- diamond(111) slab whose top C atoms each bear a single H, Si atom (in C3H9Si; bonded to 3 C, and to C of the surface) of the adsorbed product of the step C-H* + SiMe3(NMe2) → C-SiMe3* + HNMe2, surface coverage 1.14 nm⁻²: HSE06 ΔSCF on r2SCAN+rVV10 geometries (remark: not checked against measurements; the product may have lower forms) Si 2p3/2 core-level shift (CLS) referenced to Si with one N and 3 C neighbors in the free SiMe3(NMe2) molecule -1.37 eV
- antipolar orthorhombic (Pbca) HfO2 with N on 3.12% of the anion sites and F on 3.12% of the anion sites, Hf32O60N2F2 periodic cell, no epitaxial constraint, relaxed lattice: r2SCAN (remark: not checked against measurements) E − E_Pca2_1 -14.7 meV per formula unit